First-principles data

r²SCAN run on orthorhombic ordered Sr0.5Ca0.5Zn5 in Pmmm finished: average volume per atom = 17.6 Å³/atom